Q: What does PBEsol on HSE06 geometries give for the complex formed by barium on the hafnium site and tungsten on the hafnium site in baddeleyite-type HfO₂ (charge -1, spin 1/2, about C1 symmetry, nucleus: Hf with 7 O at 2.04 to 2.30 Å, 3.4 Å from the atom with the most spin)?
A: The spin density integrated over the atom's Voronoi cell is 0.009 electrons.